DFT results

SiBr4* → SiBr3* + Br* on Si-terminated TiSi(210) (b < c < a) was studied in optB88-vdW//rev-vdW-DF2 (remark: not checked against measurements), where its ΔrE for separately adsorbed species equals -2.01 eV.
a polar o-phase (Pca21) ZrO2 (001) film with 6 layers of metal ions and vacuum on both sides (1×2 slab, polar c axis, OH⁻ and H⁺ adsorbed on the positive and negative faces respectively, 2 of each per 53 Å² cell) was studied in r2SCAN+rVV10 (remark: not checked against measurements), where its out-of-plane distance between metal-ion layers 1 and 2, numbered from the positively poled face equals 2.430 Å, its out-of-plane distance between metal-ion layers 2 and 3, numbered from the positively poled face equals 2.535 Å, its out-of-plane distance between metal-ion layers 3 and 4, numbered from the positively poled face equals 2.527 Å, its out-of-plane distance between metal-ion layers 4 and 5, numbered from the positively poled face equals 2.558 Å and its out-of-plane distance between metal-ion layers 5 and 6, numbered from the positively poled face equals 2.570 Å.